Computed values

Q: What does LC-ωPBE-D3(BJ)/SMD//B3LYP-D4 give for the aqueous cleavage of the Si-N bond of SiF3-N(SiH3)2 (a cluster model of silicon nitride) by OH⁻ (4 further explicit waters, etchant at 1 mol/L, associative path) (remark: this method missed its lab check; the change with temperature is unreliable; ωB97M-V's Si-N barriers are far below those from measured etch rates)?
A: The log10 of the pseudo-first-order Eyring rate constant per bond in s⁻¹ at 80 °C and 1 mol/L etchant is 1.5.

Task: estimate the PBE0-D3(BJ)/SMD//B3LYP-D4 result for the breaking of the Ga-O bond in a cluster model of Ga₂O₃, Ga(OH)F(H₂O)-OGa(OH)₂(H₂O), on reaction with HCl in the aqueous phase (microsolvated by 3 additional H2O, c(preassociated etchant) = 1 mol/L, entering ligand first adds to the metal center) (remark: this method missed its lab check; the metal has fewer neighbors than in many solids, so may react far more easily than its film; the metal may hold too few waters; ωB97M-V's barriers on metals are below measured ones; forms with a further bridge, which can be much lower, were left out).
Answer: log₁₀(k_TST/s⁻¹) per bond (25 °C, [preassociated etchant] = 1 M) 4.6

Task: estimate the PBE0-D3(BJ)/SMD//B3LYP-D4 result for water-induced Zn–Se bond scission in aqueous Zn(OH)(H₂O)₂-SeH (a molecular model of ZnSe) (model with 3 extra explicit waters, bond hydrolysis in pure water) (remark: this method missed its lab check; the change with temperature is unreliable; the metal has fewer neighbors than in many solids, so may react far more easily than its film; the metal may hold too few waters; ωB97M-V's barriers on metals are below measured ones).
Answer: log10 of the reaction rate per bond in 1/s from the Eyring equation for pure water at 80 °C 4.6 and log10 of the reaction rate per bond in 1/s from the Eyring equation for pure water at 160 °C 5.6

Q: What does ωB97M-V/C-PCM//B3LYP-D4 give for NH₃-mediated hydrolytic cleavage of the Si–H bond of Si(OH)₃-H in water (plus 3 explicit H2O, etchant conc. 1 M, proceeding associatively) (remark: this method missed its lab check; the change with temperature is unreliable)?
A: The log10 of the pseudo-first-order Eyring rate constant per bond in s⁻¹ at 80 °C and 1 mol/L etchant is -0.8.

Q: What does LC-ωPBE-D3(BJ)/SMD//B3LYP-D4 give for SiF₃–CH₃ + F⁻(aq) (Si–C cleavage, low-k OSG cluster model) (plus 6 explicit H2O, etchant conc. 1 M, proceeding associatively) (remark: this method missed its lab check; the change with temperature is unreliable)?
A: The log10 of the pseudo-first-order Eyring rate constant per bond in s⁻¹ at 80 °C and 1 mol/L etchant is -6.2.

Task: estimate the r2SCAN-D4/SMD//B3LYP-D4 result for In–N bond scission in In(NH₂)₂(NH₃)-NHIn(NH₂)₂(NH₃), a molecular model of InN, via acidic hydrolysis with H₃O⁺ in water (3 additional explicit water molecules, 1 M etchant, hydrolysis) (remark: this method missed its lab check; the change with temperature is unreliable; the metal has fewer neighbors than in many solids, so may react far more easily than its film; the metal may hold too few waters; ωB97M-V's barriers on metals are below measured ones; forms with a further bridge, which can be much lower, were left out).
Answer: log10 of the pseudo-first-order Eyring rate constant per bond in s⁻¹ at 80 °C and 1 mol/L etchant 1.5 and log10 of the pseudo-first-order Eyring rate constant per bond in s⁻¹ at 160 °C and 1 mol/L etchant 3.4

Q: What does PBE0-D3(BJ)/SMD//B3LYP-D4 give for In–P bond oxidation in In(OH)₂(H₂O)-PH₂ (InP cluster model) by aqueous Br₂ (with 3 extra water molecules treated explicitly, 1 mol L⁻¹ etchant, oxidation via a multistep mechanism) (remark: this method missed its lab check; the change with temperature is unreliable; rough, as its top isn't a saddle; the metal has fewer neighbors than in many solids, so may react far more easily than its film; the metal may hold too few waters; ωB97M-V's barriers on metals are below measured ones)?
A: The log10 of the pseudo-first-order Eyring rate constant per bond in s⁻¹ at 80 °C and 1 mol/L etchant is 9.4.

Task: estimate the ωB97M-V/C-PCM//B3LYP-D4 result for the Ge(SiH₃)(OH)₂-H + H₂O₂ reaction (aqueous Ge-H oxidation, cluster model of SiGe) (with 3 extra water molecules treated explicitly, 1 mol L⁻¹ etchant, oxidation via a multistep mechanism) (remark: this method missed its lab check; the change with temperature is unreliable; ωB97M-V's barriers for Ge and SiGe are far above those from measured etch rates).
Answer: log10 of the pseudo-first-order Eyring rate constant per bond in s⁻¹ at 80 °C and 1 mol/L etchant -10.5

Q: What does PBE0-D3(BJ)/SMD//B3LYP-D4 give for the aqueous cleavage of the Si-H bond of Si(CH3)3-H (a cluster model of hydrogen-rich SiC or SiCO) by F⁻ (3 further explicit waters, etchant at 1 mol/L, associative path) (remark: this method missed its lab check; the change with temperature is unreliable)?
A: The log10 of the pseudo-first-order Eyring rate constant per bond in s⁻¹ at 80 °C and 1 mol/L etchant is -4.8.

Q: What does LC-ωPBE-D3(BJ)/SMD//B3LYP-D4 give for aqueous-phase Si–Br bond breaking induced by the OH⁻ ion in Si(SiH₃)₃–Br (model cluster for halogen-etched silicon) (direct reaction in 1 M etchant without forming an adduct, 3 extra explicit solvent waters) (remark: this method missed its lab check; the change with temperature is unreliable; rough, as its top isn't a saddle)?
A: The log10 of the pseudo-first-order Eyring rate constant per bond in s⁻¹ at 80 °C and 1 mol/L etchant is 6.4.

Task: estimate the LC-ωPBE-D3(BJ)/SMD//B3LYP-D4 result for Ga–O bond cleavage in Ga(OH)₂(H₂O)-OGa(OH)₂(H₂O) (Ga₂O₃ cluster model) by acetic acid in aqueous solution (3 additional explicit waters, etchant concentration 1 mol/L, via initial coordination of the entering group to the metal) (remark: this method missed its lab check; the change with temperature is unreliable; the metal has fewer neighbors than in many solids, so may react far more easily than its film; the metal may hold too few waters; ωB97M-V's barriers on metals are below measured ones; forms with a further bridge, which can be much lower, were left out).
Answer: log10 of the pseudo-first-order Eyring rate constant per bond in s⁻¹ at 80 °C and 1 mol/L etchant 6.0

Task: estimate the ωB97M-V/C-PCM//B3LYP-D4 result for the wet-etch reaction in which aqueous F⁻ breaks the Si-Si bond of silicon modeled as a Si(SiH₃)(OH)₂-SiH₃ cluster (plus 2 explicit H2O, etchant conc. 1 M, proceeding associatively) (remark: this method missed its lab check; the change with temperature is unreliable).
Answer: log10 of the pseudo-first-order Eyring rate constant per bond in s⁻¹ at 80 °C and 1 mol/L etchant 7.7

Task: estimate the ωB97M-V/C-PCM//B3LYP-D4 result for aqueous-phase silicon–nitrogen bond hydrolysis assisted by H₃PO₄ in silicon nitride modeled as the Si(OH)₃-NH₂ cluster (plus 3 explicit H2O, etchant conc. 1 M, proceeding associatively) (remark: this method missed its lab check; the change with temperature is unreliable; another of the molecules may react from a side branch more easily; ωB97M-V's Si-N barriers are far below those from measured etch rates).
Answer: log10 of the pseudo-first-order Eyring rate constant per bond in s⁻¹ at 80 °C and 1 mol/L etchant 7.0

Q: What does LC-ωPBE-D3(BJ)/SMD//B3LYP-D4 give for water-induced Zr–O bond scission in aqueous Zr(OH)₃-OZr(OH)₃ (a molecular model of ZrO₂) (model with 4 extra explicit waters, bond hydrolysis in pure water) (remark: this method missed its lab check; the change with temperature is unreliable; the metal has fewer neighbors than in many solids, so may react far more easily than its film; the metal may hold too few waters; ωB97M-V's barriers on metals are below measured ones; forms with a further bridge, which can be much lower, were left out)?
A: The log10 of the reaction rate per bond in 1/s from the Eyring equation for pure water at 80 °C is 5.3 and the log10 of the reaction rate per bond in 1/s from the Eyring equation for pure water at 160 °C is 6.7.

Q: What does LC-ωPBE-D3(BJ)/SMD//B3LYP-D4 give for the aqueous reaction Sn(OH)₃-NHSn(OH)₃ + F⁻ (Sn–N cleavage, cluster model of an oxidized Sn nitride surface) (3 additional explicit waters, etchant concentration 1 mol/L, via initial coordination of the entering group to the metal) (remark: this method missed its lab check; the metal has fewer neighbors than in many solids, so may react far more easily than its film; the metal may hold too few waters; ωB97M-V's barriers on metals are below measured ones; forms with a further bridge, which can be much lower, were left out)?
A: The log10 of the pseudo-first-order Eyring rate constant per bond in s⁻¹ at 25 °C and 1 mol/L etchant is 0.9.

Task: estimate the DLPNO-CCSD(T)/CBS//B3LYP-D4 plus ωB97M-V/SMD solvation result for aqueous hydrolysis of the silicon–nitrogen bond by H2O in silicon nitride modeled as the Si(OH)₃-NHSiH₃ cluster (no further explicit waters, etchant at 1 mol/L, direct path with no adduct) (remark: this method missed its lab check; the change with temperature is unreliable; ωB97M-V's Si-N barriers are far below those from measured etch rates).
Answer: log10 of the reaction rate per bond in 1/s from the Eyring equation for pure water at 80 °C -7.3 and log10 of the reaction rate per bond in 1/s from the Eyring equation for pure water at 160 °C -4.3

Task: estimate the PBE0-D3(BJ)/SMD//B3LYP-D4 result for aqueous Si-O scission with the HF/H₃O⁺ pair as the etchant (Si(GeH₃)₃-OH cluster for SiGe) (3 additional explicit water molecules, 1 M preassociated etchant, associative pathway) (remark: this method missed its lab check; the change with temperature is unreliable; rough, as its top isn't a saddle).
Answer: log₁₀(k_TST/s⁻¹) per bond (80 °C, [preassociated etchant] = 1 M) 4.0

Q: What does r2SCAN-D4/SMD//B3LYP-D4 give for Si–Ge bond oxidation in SiF₃-Ge(GeH₃)₃ (SiGe cluster model) by aqueous H₂O₂ (with 3 extra water molecules treated explicitly, 1 mol L⁻¹ etchant, oxidation via a multistep mechanism) (remark: this method missed its lab check; the change with temperature is unreliable; ωB97M-V's barriers for Ge and SiGe are far above those from measured etch rates)?
A: The log10 of the pseudo-first-order Eyring rate constant per bond in s⁻¹ at 80 °C and 1 mol/L etchant is 7.3.

Task: estimate the ωB97M-V/C-PCM//B3LYP-D4 result for the aqueous cleavage of the Si-O bond of Si(OH)3-OGe(OH)3 (a cluster model of SiGe's oxide) by F⁻ with NH4⁺ (3 additional explicit water molecules, 1 M preassociated etchant, associative pathway) (remark: this method missed its lab check; the change with temperature is unreliable).
Answer: log₁₀(k_TST/s⁻¹) per bond (80 °C, [preassociated etchant] = 1 M) 4.3

Task: estimate the PBE0-D3(BJ)/SMD//B3LYP-D4 result for wet-etch cleavage of the Si-C bond of SiF₃-C₆H₅ by HF in water (cluster stand-in for an as-deposited or plasma-exposed low-k film) (plus 3 explicit H2O, etchant conc. 1 M, proceeding associatively) (remark: this method missed its lab check; the change with temperature is unreliable).
Answer: log10 of the pseudo-first-order Eyring rate constant per bond in s⁻¹ at 80 °C and 1 mol/L etchant -4.9

Task: estimate the LC-ωPBE-D3(BJ)/SMD//B3LYP-D4 result for the breaking of the In-P bond in a cluster model of InP, In(OH)₂(H₂O)-PH₂, on reaction with HF in the aqueous phase (with 1 additional explicit H₂O, etchant 1 mol/L, path beginning with the incoming ligand binding to the metal) (remark: this method missed its lab check; the change with temperature is unreliable; the metal has fewer neighbors than in many solids, so may react far more easily than its film; the metal may hold too few waters; ωB97M-V's barriers on metals are below measured ones).
Answer: log10 of the pseudo-first-order Eyring rate constant per bond in s⁻¹ at 80 °C and 1 mol/L etchant 1.3

Task: estimate the r2SCAN-D4/SMD//B3LYP-D4 result for the cleavage of the Si–O bond by aqueous F⁻ in the SiF₃-OSi(OH)₃ cluster model of SiO₂ (1 extra explicit H2O, 1 M etchant, associative mechanism) (remark: this method missed its lab check; the change with temperature is unreliable; with so few waters the barrier may be far off).
Answer: log10 of the pseudo-first-order Eyring rate constant per bond in s⁻¹ at 80 °C and 1 mol/L etchant 3.1

Q: What does LC-ωPBE-D3(BJ)/SMD//B3LYP-D4 give for the aqueous oxidation of the Si-H bond of SiH(GeH3)2-H (a cluster model of SiGe) by H2O2 with HCl (3 further explicit waters, etchant at 1 mol/L, its parts already together, one-step oxidation) (remark: this method missed its lab check; the change with temperature is unreliable)?
A: The log₁₀(k_TST/s⁻¹) per bond (80 °C, [preassociated etchant] = 1 M) is -12.5.

Q: What does ωB97M-V/C-PCM//B3LYP-D4 give for the breaking of the Sn-O bond in a cluster model of SnO₂, Sn(OH)₃-OSn(OH)₃, on reaction with H₃PO₄ in the aqueous phase (4 additional explicit waters, etchant concentration 1 mol/L, via initial coordination of the entering group to the metal) (remark: this method missed its lab check; the change with temperature is unreliable; rough, as its top isn't a saddle; the metal has fewer neighbors than in many solids, so may react far more easily than its film; the metal may hold too few waters; ωB97M-V's barriers on metals are below measured ones; forms with a further bridge, which can be much lower, were left out)?
A: The log10 of the pseudo-first-order Eyring rate constant per bond in s⁻¹ at 80 °C and 1 mol/L etchant is 4.8 and the log10 of the pseudo-first-order Eyring rate constant per bond in s⁻¹ at 160 °C and 1 mol/L etchant is 6.4.

Task: estimate the r2SCAN-D4/SMD//B3LYP-D4 result for the breaking of the Si-O bond in a cluster model of SiO₂, SiF₃-OSiH₃, on reaction with NH₃ in the aqueous phase (plus 3 explicit H2O, etchant conc. 1 M, proceeding associatively) (remark: this method missed its lab check; the change with temperature is unreliable; another of the molecules may react from a side branch more easily).
Answer: log10 of the pseudo-first-order Eyring rate constant per bond in s⁻¹ at 80 °C and 1 mol/L etchant 6.3

Task: estimate the ωB97M-V/C-PCM//B3LYP-D4 result for Si–O bond cleavage in Si(OSiH₃)₃-OH (a cluster model of SiO₂) by aqueous F⁻ in the presence of NH₄⁺ (3 additional explicit water molecules, 1 M preassociated etchant, associative pathway) (remark: this method missed its lab check; the change with temperature is unreliable).
Answer: log₁₀(k_TST/s⁻¹) per bond (80 °C, [preassociated etchant] = 1 M) 3.3

Q: What does PBE0-D3(BJ)/SMD//B3LYP-D4 give for the breaking of the Ge-O bond in a cluster model of GeO₂, Ge(OH)₃-OGe(OH)₃, on reaction with HF in the aqueous phase (plus 4 explicit H2O, etchant conc. 1 M, proceeding associatively) (remark: this method missed its lab check; the change with temperature is unreliable)?
A: The log10 of the pseudo-first-order Eyring rate constant per bond in s⁻¹ at 80 °C and 1 mol/L etchant is 5.5.

Q: What does PBE0-D3(BJ)/SMD//B3LYP-D4 give for hydrolysis of the Si-N bond of SiF₂-NH in ring SiF₂NH(SiH₂NH)₃, a cluster model of silicon nitride, in water (in neat water with 3 additional explicit waters, associative route) (remark: this method missed its lab check; the change with temperature is unreliable; ωB97M-V's Si-N barriers are far below those from measured etch rates)?
A: The log10 of the reaction rate per bond in 1/s from the Eyring equation for pure water at 80 °C is 5.4 and the log10 of the reaction rate per bond in 1/s from the Eyring equation for pure water at 160 °C is 5.3.

Task: estimate the LC-ωPBE-D3(BJ)/SMD//B3LYP-D4 result for Si–N bond cleavage in Si(NHSiH₃)(NH₂)₂-NH₂ (a silicon nitride cluster model) by OH⁻ with N(CH₃)₄⁺ in aqueous solution (3 additional explicit water molecules, 1 M preassociated etchant, associative pathway) (remark: this method missed its lab check; the change with temperature is unreliable; ωB97M-V's Si-N barriers are far below those from measured etch rates).
Answer: log₁₀(k_TST/s⁻¹) per bond (80 °C, [preassociated etchant] = 1 M) 1.0

Task: estimate the PBE0-D3(BJ)/SMD//B3LYP-D4 result for Si–O bond scission in Si(OH)F₂-OSiH₃, a molecular model of SiO₂, via acidic hydrolysis with H₃O⁺ in water (plus 2 explicit H2O, etchant conc. 1 M, proceeding associatively) (remark: this method missed its lab check; the change with temperature is unreliable; probably too high, as the hydronium must stay beside the bond).
Answer: log10 of the pseudo-first-order Eyring rate constant per bond in s⁻¹ at 80 °C and 1 mol/L etchant 0.1 and log10 of the pseudo-first-order Eyring rate constant per bond in s⁻¹ at 160 °C and 1 mol/L etchant 0.7

Task: estimate the LC-ωPBE-D3(BJ)/SMD//B3LYP-D4 result for water-induced Sc–O bond scission in aqueous ScCl₂(H₂O)-OSc(OH)₂(H₂O) (a molecular model of Sc₂O₃) (model with 3 extra explicit waters, bond hydrolysis in pure water) (remark: this method missed its lab check; the change with temperature is unreliable; the metal has fewer neighbors than in many solids, so may react far more easily than its film; the metal may hold too few waters; ωB97M-V's barriers on metals are below measured ones; forms with a further bridge, which can be much lower, were left out).
Answer: log10 of the reaction rate per bond in 1/s from the Eyring equation for pure water at 80 °C 4.2 and log10 of the reaction rate per bond in 1/s from the Eyring equation for pure water at 160 °C 5.5

Q: What does PBE0-D3(BJ)/SMD//B3LYP-D4 give for aqueous Sn–N bond cleavage by H2O in SnF₃-NHSn(OH)₃ (oxidized Sn nitride surface cluster) (model with 3 extra explicit waters, bond hydrolysis in pure water) (remark: this method missed its lab check; the change with temperature is unreliable; the metal has fewer neighbors than in many solids, so may react far more easily than its film; the metal may hold too few waters; ωB97M-V's barriers on metals are below measured ones; forms with a further bridge, which can be much lower, were left out)?
A: The log10 of the reaction rate per bond in 1/s from the Eyring equation for pure water at 80 °C is 0.2 and the log10 of the reaction rate per bond in 1/s from the Eyring equation for pure water at 160 °C is 2.6.